In0.125Al0.875As0.75P0.25/In0.3125Al0.5625Ga0.125As on GaAs(001) | HSE06 + SOC | electron barrier from the first layer into the second 0.121 eV | hole barrier from the first layer into the second -0.361 eV | calculated first layer's gap 1.963 eV | calculated second layer's gap 1.723 eV